At the r2SCAN level, Co2VTaSi2 (No. 26) shows a shear modulus of elasticity of 139 GPa and an E-modulus of 350 GPa.